Simulation summary

crystal & case & functional & remark & harmonic Gibbs free energy of adsorption at 10 Pa and 200 °C [eV] & harmonic Gibbs free energy of adsorption at 10 Pa and 300 °C [eV] & harmonic Gibbs free energy of adsorption at 10 Pa and 400 °C [eV] \\
\hline
SiI$_2$ adsorbed at the (011) face of IrSi with Si termination (axis convention b < a < c) & - & RPBE//rev-vdW-DF2 & the same calculation in rev-vdW-DF2 missed its lab check on binding energies & -0.95 & -0.68 & -0.40 \\
MoO$_2$F/Mo(321) & - & r2SCAN+rVV10//rev-vdW-DF2 & the same calculation in rev-vdW-DF2 missed its lab check on binding energies & -5.19 & -4.89 & -4.60 \\
Al(N(CH3)2)I2 adsorbed on Al-terminated θ-CuAl2(001) & - & r2SCAN+rVV10//rev-vdW-DF2 & the same calculation in rev-vdW-DF2 missed its lab check on binding energies & -1.07 & -0.77 & -0.47 \\
Zn(C$_2$H$_5$)(hfac)/Cu(111) & hfac: hexafluoroacetylacetonate & optB88-vdW//rev-vdW-DF2 & the same calculation in rev-vdW-DF2 missed its lab check on binding energies & 0.00 & 0.28 & 0.56 \\
CH$_4$ on the Ni/Si-terminated NiSi(010) surface (b < a < c setting) & - & rev-vdW-DF2 & this method missed its lab check on binding energies & 0.67 & 0.82 & 0.97 \\
Si3H8 adsorbed on Si-terminated hexagonal MoSi2(10-11) & - & optB88-vdW//rev-vdW-DF2 & the same calculation in rev-vdW-DF2 missed its lab check on binding energies & 0.58 & 0.82 & 1.06 \\
C6H6 adsorbed on Co(0001) & - & optB88-vdW//rev-vdW-DF2 & the same calculation in rev-vdW-DF2 missed its lab check on binding energies & -0.27 & -0.03 & 0.22 \\
SiH$_2$I$_2$ adsorbed on C54-TiSi$_2$(111) with Si termination & - & r2SCAN+rVV10//rev-vdW-DF2 & the same calculation in rev-vdW-DF2 missed its lab check on binding energies; a pose with a barely broken bond is lower; some starts fell apart, so it may be short-lived & 0.78 & 1.03 & 1.29 \\
Si-terminated NbSi$_2$(10$\bar{1}$2) with an adsorbed Cl atom & - & optB88-vdW//rev-vdW-DF2 & the same calculation in rev-vdW-DF2 missed its lab check on binding energies & -2.66 & -2.45 & -2.24 \\
CH$_3$C(CH$_2$)CH$_3$ surface species on a Mo$_5$Si$_3$(110) slab with silicon termination & - & optB88-vdW//rev-vdW-DF2 & the same calculation in rev-vdW-DF2 missed its lab check on binding energies & -0.01 & 0.26 & 0.53 \\
CH2CO adsorbed on Ru(0001) & - & optB88-vdW//rev-vdW-DF2 & the same calculation in rev-vdW-DF2 missed its lab check on binding energies & -0.66 & -0.39 & -0.12 \\
SiCl$_2$ adsorbed on CsCl-type RuSi(110) with Ru/Si termination & - & RPBE//rev-vdW-DF2 & the same calculation in rev-vdW-DF2 missed its lab check on binding energies & -0.51 & -0.26 & 0.00 \\